* MgGa6GeAs8 (space group F-43m, No. 216): DFT-r2SCAN formation energy -0.4 eV/atom
* MnFe2IrO6 (space group R32): r2SCAN+U formation energy -1.5 eV/atom
* GaGe2 (space group P-3m1, No. 164): DFT-r2SCAN formation energy 0.0 eV/atom
* FeIn2AlO6 (space group Ibca, No. 73): r2SCAN+U formation energy -2.2 eV/atom
* Ga2TaSe5 (space group Pc, No. 7): r2SCAN+rVV10 formation energy -0.7 eV/atom
* ZnNi4O8 (space group R-3m, No. 166): r2SCAN+U formation energy -1.0 eV/atom
* NiScGa2S5 (space group P3m1, No. 156): rev-vdW-DF2 formation energy -1.0 eV/atom
* Ga2TiO4Se (space group P21/c, No. 14): r2SCAN+U+rVV10 formation energy -2.2 eV/atom
* strontium acetylide-II: r2SCAN+rVV10 formation energy -0.1 eV/atom [experimental value: SrC2 (tetragonal, I4/mmm): formation enthalpy = -84.5 kJ/mol, or -0.292 eV/atom (298 K)]
* Li5Fe7O3F13 (space group P1, No. 1): r2SCAN+U formation energy -2.5 eV/atom
* Cu3NbO4 (space group P-1, No. 2): DFT-r2SCAN formation energy -1.5 eV/atom
* In2SiO3 (space group P1, No. 1): DFT-r2SCAN formation energy -2.0 eV/atom
* Ac4NiMn3O12 (space group R-3): r2SCAN+U formation energy -2.9 eV/atom
* Ca2CuSe3 (space group C2/m, No. 12): DFT-r2SCAN formation energy -1.5 eV/atom
* Na3Mn2P3 (space group P21/c): DFT-r2SCAN formation energy -0.6 eV/atom
* LaYIrO5 (space group P2/m, No. 10): DFT-r2SCAN formation energy -2.7 eV/atom
* TiMn3RuP4 (space group P21/m, No. 11): r2SCAN+rVV10 formation energy -0.7 eV/atom
* ZnHfMoO6 (space group P312): DFT-r2SCAN formation energy -2.5 eV/atom
* CdTh3Pa2Te4 (space group P4/mmm), no spin: r2SCAN+rVV10 formation energy -0.8 eV/atom
* Zr5O3 (space group Imm2, No. 44): DFT-r2SCAN formation energy -2.2 eV/atom
* In4BiAs3 (space group I-42m, No. 121): r2SCAN+rVV10 formation energy -0.3 eV/atom
* Mn3Ir8PtB4 (space group R3m): DFT-r2SCAN formation energy -0.3 eV/atom
* PtTi2O6 (space group Pnc2, No. 30): DFT-r2SCAN formation energy -2.4 eV/atom
* LaVF7 (space group P21/c, No. 14): r2SCAN+U+rVV10 formation energy -3.7 eV/atom